Calculated properties

At the HSE06 level, a slab model of the (110) surface of Zn$_2$ZrMg (≈12 Å thick, Mg → Hf substitution at the outermost Mg sites) shows a calculated bandgap energy of 0.00 eV.

According to HSE06+D3, a nanosheet of Zr$_2$HfS$_6$ (#148) (thickness 1 layer) has a calculated bandgap energy of 2.04 eV.

According to AM05, an Au$_3$Sr(11$\bar{2}$0) slab (#166) (t$_{film}$ = 7.0 Å) has a calculated bandgap energy of 0.00 eV.

At the HSE06 level, a BiFeSc$_4$(001) slab (#15) (t$_{film}$ = 7.7 Å) shows a calculated bandgap energy of 0.00 eV.

According to sX-LDA, the (11-20) surface of Mg2Cd3S3Te2 (R3m) (8.5 Å film) has a calculated bandgap energy of 2.01 eV.

According to PBEsol, PtAl$_2$In$_6$O$_8$ (#225) has a calculated bandgap energy of 1.07 eV.

According to PBEsol+DMFT, the (100) surface of CrAsTe (Pca21) (6.3 Å film) has a calculated bandgap energy of 0.00 eV.

According to HSE06, Hf2TiSiGe (Cm) has a calculated bandgap energy of 0.00 eV.

According to HSEsol, a CoYSb$_2$(100) slab (#129) (t$_{film}$ = 8.5 Å) has a calculated bandgap energy of 0.00 eV.

According to HISS, a Mo$_5$V$_2$(100) slab (#12) (t$_{film}$ = 9.6 Å) has a calculated bandgap energy of 0.00 eV.

According to r2SCAN, a Pt$_5$Cr(110) slab (#123) (t$_{film}$ = 7.7 Å) has a calculated bandgap energy of 0.00 eV.

At the BEEF-vdW level, ordered CdS$_{0.4}$Se$_{0.6}$ (#44) shows a calculated bandgap energy of 0.72 eV.

According to HSE06, a NiMo$_4$Ta$_5$(110) slab (#123) (t$_{film}$ = 6.8 Å) has a calculated bandgap energy of 0.00 eV.

At the HSEsol level, an Al$_3$GaInSb$_5$(010) slab (#44) (t$_{film}$ = 4.4 Å) shows a calculated bandgap energy of 1.65 eV.

According to r2SCAN+SOC, a Rh$_3$V$_2$(001) slab (#71) (t$_{film}$ = 13.7 Å) has a calculated bandgap energy of 0.00 eV.

According to r2SCAN, an ordered Cd$_{0.5}$Hg$_{0.5}$Te(11$\bar{2}$0) slab (#156) (t$_{film}$ = 6.9 Å) has a calculated bandgap energy of 1.73 eV.